Computed values

r²SCAN with HSE06 band edges gives Ta_Al in rhombohedral perovskite lanthanum aluminium oxide (in the growth that favours it most, with chemical potentials relative to the elements of 0 eV for Ta and -1.61 eV for Al) (remark: not checked against measurements) a formation energy at the VBM for charge state +2 of -6.73 eV and a formation energy with the Fermi level at midgap of -1.41 eV.